Computed values

When gaseous Ir(C2H4) (name: (ethylene)iridium) is calculated with G0W0@ωB97X-D3(BJ)//ωB97X-D3(BJ) (remark: not checked against measurements), the binding energy of occupied level 7, counted from the highest, with levels of like energy grouped is 9.4 eV, the binding energy of occupied level 8, counted from the highest, with levels of like energy grouped is 9.8 eV, the binding energy of occupied level 9, counted from the highest, with levels of like energy grouped is 11.3 eV, the binding energy of occupied level 10, counted from the highest, with levels of like energy grouped is 13.0 eV, the binding energy of occupied level 11, counted from the highest, with levels of like energy grouped is 15.0 eV and the binding energy of occupied level 12, counted from the highest, with levels of like energy grouped is 15.9 eV. When an extra Mg atom in amorphous TaN (relaxed from the largest voids, mean over sites) is calculated with RPBE on r2SCAN geometries (remark: the same calculation in r2SCAN missed its lab check; a learned potential made the glass; an estimate, as the glass settled further at some sites; some hops end in hardly any well; single hops understate the barrier to diffusion), the solution energy at the saddle point of the lowest-barrier hop, relative to bulk Mg is 2.14 eV. When the reaction Al(C2H5)* + H* → Al* + C2H6* on Al-terminated D023-ZrAl3(110) is calculated with optB88-vdW//rev-vdW-DF2 (remark: this method puts whole depositions too far uphill), the Δ$_r$E for separately adsorbed species is -0.06 eV. When SiHI$_2$* on CH-precovered Si-terminated t-WSi$_2$(112) (6.4 CH per nm²) (cell cross-section 1.24 nm^2) is calculated with rev-vdW-DF2 (remark: this method missed its lab check on clean surfaces; the surface itself rearranges; the layer rearranges into a higher form than its reference, and a lower one may exist; an adsorbed state may be short-lived), the weakening of adsorption relative to the clean surface (positive if weaker) is 0.31 eV. We ran r2SCAN-D4/SMD//B3LYP-D4 on the aqueous cleavage of the Ge-O bond of Ge(GeH3)3-OGeH3 (a cluster model of germanium's native oxide) by H2O2 (keeping its O-O bond) (3 further explicit waters, etchant at 1 mol/L, direct path with no adduct) (remark: this method missed its lab check; rough, as its top isn't a saddle) and found that its Δ‡G at 25 °C (greatest increase from the reactants or any preceding local minimum) is 105.7 kJ/mol and its log10(k$_{Eyring}$/s⁻¹) per bond at 25 °C with 1 mol/L etchant is -5.7. We ran r²SCAN on an O atom (neighbours Zn at 1.98 Å (which has 4 O), In at 2.18 Å (5 O), In at 2.23 Å (6 O), In at 2.29 Å (5 O); 2.73 Å from the defect) at an O vacancy with one H 2.4 Å away (charge 0; as H on metal; the missing O was bonded to 2 In, 1 Ga and 1 Zn; the metals nearest to the vacant site are In at 2.0 Å, In at 2.0 Å, In at 2.6 Å, In at 3.3 Å and Ga at 3.5 Å) in amorphous 5:1:3 indium-gallium-zinc oxide (remark: a learned potential made the glass; the structure isn't a minimum in HSE06; it may ionize in a larger cell; this form is never the stable one in HSE06) and found that its atomic s spin population ρ$_s$ in the PAW sphere is 0.011 electrons and its l = 1 projected spin population in the atom's PAW augmentation sphere is 0.050 electrons. We ran HSE06 on r2SCAN geometries on a Ga atom (bonded to 4 O; 3.34 Å from the defect) at an O vacancy with one H 2.6 Å away (charge -1; as H on metal; the missing O was bonded to 3 Ga; the metals nearest to the vacant site are Ga at 1.4 Å, Ga at 1.6 Å, Ga at 2.2 Å, Ga at 3.4 Å and Zn at 3.4 Å) in gallium zinc oxide (amorphous, 2 Ga per 1 Zn) (remark: such values missed their lab check; a learned potential made the glass; metals trap two of the electrons) and found that its NQCC C_Q for Ga-71 is -25.1 MHz. When one O2 molecule on free-standing monolayer 1H-MoS2 with a hole of one ring (three Mo and three S columns) (dissociated and chemisorbed) is calculated with r2SCAN+rVV10 (remark: one such state, which may not be the lowest), the centre-of-mass distance to the sheet's mid-plane is 0.00 Å, the centre-of-mass distance from the centre of the defect measured parallel to the sheet is 0.99 Å, the Bader charge of the molecule's atoms together is -1.55 e, the minimum O(molecule)–Mo(membrane) separation is 1.71 Å, the O-O distance between the molecule's formerly bonded atoms is 3.297 Å and the maximum atomic displacement in the sheet is 0.17 Å.